Calculated properties

a rearranged form of fluorinated wurtzite ZnO(10-10), with F, after adsorbing 0.7 HF per nm², 1.34 nm² cell
functional: r2SCAN+rVV10
remark: a rebuilt layer, which a real surface needn't reach; from a provisional projection
mean F-Zn ICOHP (added F bonded to 3 Zn, with at least one of those over 0.6 Å above it): -0.99 eV
mean F-Zn bond order ICOBI (added F bonded to 3 Zn, with at least one of those over 0.6 Å above it): 0.10